First-principles data

Q: What does r2SCAN+D3(BJ)-ATM give for the neutral H_i defect in Rh3Bi2S2 in #199 (28 atoms/cell) (remark: doubtful: the cells may differ in a second way, such as a distortion that only some of them made, so their differences needn't come from the stated change)?
A: The density of states within about 0.4 eV of the Fermi level is 0.420 states/eV per atom.

Q: What does HSE give for the (100) surface plane of YPtAg2 in #139 (thickness t = 6.0 Å)?
A: The density of states within about 0.2 eV of the Fermi level is 0.468 states/eV per atom.